Calculated properties

Task: estimate the DFT-r2SCAN result for aluminum in Fm-3m, #225 (stretched along [111] with all other stress components relaxed to a constant 8 GPa hydrostatic pressure, stress and strain in excess of their hydrostatic values).
Answer: deformation enthalpy at 1% elongation 0.8 meV/atom, deformation enthalpy at 2.5% elongation 4.8 meV/atom, deformation enthalpy at 5% elongation 18.0 meV/atom, deformation enthalpy at 7.5% elongation 38.3 meV/atom, deformation enthalpy at 10% elongation 64.6 meV/atom and deformation enthalpy at 12.5% elongation 95.6 meV/atom

Q: What does DFT-r2SCAN give for tantalum nitride in P-6m2, #187 (WC prototype, tensile loading in the [0001] direction at fixed hydrostatic pressure P = 8 GPa, other stresses relaxed, stress and strain referenced to equilibrium at P)?
A: The deformation enthalpy at 15% elongation is 498.8 meV/atom.

Task: estimate the DFT-r2SCAN result for silicon in Fd-3m, #227 (uniaxial tension along [111] superimposed on a constant hydrostatic tensile stress of 2 GPa, other stress components relaxed, stress and strain relative to the hydrostatic state).
Answer: deformation enthalpy at 1% elongation 1.2 meV/atom, deformation enthalpy at 2.5% elongation 7.3 meV/atom, deformation enthalpy at 5% elongation 28.1 meV/atom, deformation enthalpy at 7.5% elongation 60.9 meV/atom, deformation enthalpy at 10% elongation 103.8 meV/atom and deformation enthalpy at 12.5% elongation 154.8 meV/atom

Task: estimate the DFT-r2SCAN result for NiAl in Pm-3m (under a constant hydrostatic pressure of 4 GPa, in tension along [100], other stresses relaxed, stress and strain counted from the hydrostatic state) (remark: past the first instability in r2SCAN).
Answer: deformation enthalpy at 55% elongation 713.9 meV/atom, deformation enthalpy at 57.5% elongation 781.0 meV/atom, deformation enthalpy at 60% elongation 848.8 meV/atom, deformation enthalpy at 62.5% elongation 916.8 meV/atom, deformation enthalpy at 65% elongation 984.8 meV/atom and deformation enthalpy at 67.5% elongation 1051.6 meV/atom